dissociative electron attachment to gas-phase SiCl3(NCO) producing SiCl3⁻ and NCO
functional: PBE0-D3(BJ)//ωB97X-D3(BJ)
remark: not checked against measurements
thermochemical threshold at 0 K: 2.15 eV

gas-phase dissociative electron attachment e⁻ + EtC≡CEt → CH3CH2CCCH2CH2⁻ + H, parent molecule: 3-hexyne
functional: ωB97M-V//ωB97X-D3(BJ)
remark: not checked against measurements
thermochemical threshold at 0 K: 4.15 eV

the gas-phase dissociative ionization e⁻ + Mo(NtBu)2(OH)2 → Mo(NtBu)2(OH)⁺ + OH + 2 e⁻
functional: r²SCAN-D4//ωB97X-D3(BJ)
remark: not checked against measurements
thermochemical threshold at 0 K: 11.28 eV

dissociative ionization of gaseous AlF2Cl into AlFCl + F⁺ + 2 e⁻ by electron impact
functional: PBE0-D3(BJ)//ωB97X-D3(BJ)
remark: not checked against measurements
thermochemical threshold at 0 K: 23.77 eV

gas-phase dissociative electron attachment e⁻ + BCl(NMe2)2 → BCl(NMe2) + NMe2⁻
functional: r²SCAN-D4//ωB97X-D3(BJ)
remark: not checked against measurements
thermochemical threshold at 0 K: 3.95 eV

gas-phase dissociative electron attachment e⁻ + Ta(NEt2)2 → Ta(NEt2)⁻ + NEt2
functional: PBE0-D3(BJ)//ωB97X-D3(BJ)
remark: not checked against measurements
thermochemical threshold at 0 K: 3.63 eV

gas-phase dissociative electron attachment e⁻ + V(NEtMe) → V⁻ + NEtMe
functional: B2GP-PLYP-D3(BJ)//ωB97X-D3(BJ)
remark: not checked against measurements
thermochemical threshold at 0 K: 2.45 eV

gas-phase dissociative ionization e⁻ + BCl(OiPr) → BCl⁺ + OiPr + 2 e⁻
functional: r²SCAN-D4//ωB97X-D3(BJ)
remark: not checked against measurements
thermochemical threshold at 0 K: 13.98 eV

gas-phase ion-pair formation e⁻ + Ti(NH2)2(NMe2) → Ti(NH2)(NMe2)⁺ + NH2⁻ + e⁻
functional: r²SCAN-D4//ωB97X-D3(BJ)
remark: not checked against measurements
thermochemical threshold at 0 K: 9.50 eV

gas-phase dissociative electron attachment e⁻ + TaCl4(NMe2) → TaCl4 + NMe2⁻
functional: PBE0-D3(BJ)//ωB97X-D3(BJ)
remark: not checked against measurements
thermochemical threshold at 0 K: 2.76 eV

gas-phase dissociative ionization e⁻ + SbH2Ph → SbH2 + Ph⁺ + 2 e⁻
functional: r²SCAN-D4//ωB97X-D3(BJ)
remark: not checked against measurements
thermochemical threshold at 0 K: 10.80 eV

gas-phase ion-pair formation e⁻ + SiMe(NC4H8) → SiMe⁻ + NC4H8⁺ (rearranged) + e⁻, ligand: pyrrolidino
functional: ωB97M-V//ωB97X-D3(BJ)
remark: not checked against measurements
thermochemical threshold at 0 K: 8.52 eV

gas-phase dissociative electron attachment e⁻ + SiH2(NsBu2) → SiH(NsBu2)⁻ + H
functional: B2GP-PLYP-D3(BJ)//ωB97X-D3(BJ)
remark: not checked against measurements
thermochemical threshold at 0 K: 2.06 eV

the gas-phase dissociative ionization e⁻ + 4-CF3C6H4NH2 → C7H5F3N (SMILES [NH]c1ccc(C(F)(F)F)cc1) + H⁺ + 2 e⁻, parent molecule: 4-(trifluoromethyl)aniline
functional: PBE0-D3(BJ)//ωB97X-D3(BJ)
thermochemical threshold at 0 K: 17.52 eV

gas-phase ion-pair formation e⁻ + AlH(OSiMe3) → AlH⁺ + OSiMe3⁻ + e⁻
functional: CCSD(T)//ωB97X-D3(BJ)
remark: not checked against measurements
thermochemical threshold at 0 K: 9.57 eV

ionizing electron–NiPr collision yielding a rearranged CH3CHN cation, neutral CH3 and 2 free electrons in the gas phase, parent molecule: isopropylnitrene
functional: CCSD(T)//ωB97X-D3(BJ)
remark: not checked against measurements
thermochemical threshold at 0 K: 7.29 eV

the gas-phase dissociative ionization e⁻ + Co(CO)2(NO)(NH3) → Co(CO)2(NO)⁺ + NH3 + 2 e⁻
functional: PBE0-D3(BJ)//ωB97X-D3(BJ)
remark: not checked against measurements
thermochemical threshold at 0 K: 8.54 eV

the gas-phase dissociative ionization e⁻ + TiF2(NMe2) → TiF2⁺ + NMe2 + 2 e⁻
functional: ωB97M-V//ωB97X-D3(BJ)
remark: not checked against measurements; unsure, as CCSD(T) disagrees
thermochemical threshold at 0 K: 11.43 eV

gas-phase DEA reaction IF6 + e⁻ → IF5⁻ + F
functional: ωB97M-V//ωB97X-D3(BJ)
remark: not checked against measurements
thermochemical threshold at 0 K: -1.48 eV

gas-phase DEA reaction CH2FI + e⁻ → CH2F⁻ + I
functional: B2GP-PLYP-D3(BJ)//ωB97X-D3(BJ)
remark: not checked against measurements
thermochemical threshold at 0 K: 2.08 eV

the gas-phase dissociative electron attachment e⁻ + PdCpF → PdCp + F⁻
functional: B2GP-PLYP-D3(BJ)//ωB97X-D3(BJ)
remark: not checked against measurements; a ground state's spin is unsure; a structure keeps a stray imaginary mode
thermochemical threshold at 0 K: 0.35 eV

gas-phase dipolar dissociation e⁻ + Ga(O2CH) → Ga⁺ + O2CH⁻ + e⁻
functional: r²SCAN-D4//ωB97X-D3(BJ)
remark: not checked against measurements
thermochemical threshold at 0 K: 7.49 eV

dissociative ionization of gas-phase GeFI3 by electron impact to give GeFI2⁺ + I + 2e⁻
functional: PBE0-D3(BJ)//ωB97X-D3(BJ)
remark: not checked against measurements
thermochemical threshold at 0 K: 10.51 eV

gas-phase dissociative electron attachment e⁻ + SnH2(OMe) → SnH(OMe)⁻ + H
functional: r²SCAN-D4//ωB97X-D3(BJ)
remark: not checked against measurements
thermochemical threshold at 0 K: 0.56 eV